Simulation summary

Within r²SCAN+rVV10, a C atom (in a molecule with no bond to the surface; bonded to O and Ru; one of 3 alike) of intact adsorbed tricarbonyl(1,3-cyclohexadiene)ruthenium on hydroxyl-terminated α-Al$_2$O$_3$(0001) at a bridging OH coverage of 15.3 nm⁻² (θ = 0.73 nm⁻²) is found to have a C–O bond length of 1.15 Å, a C–Ru bond length of 1.91 Å and a vertical position with respect to the top non-H surface atom prior to adsorption of 3.1 Å.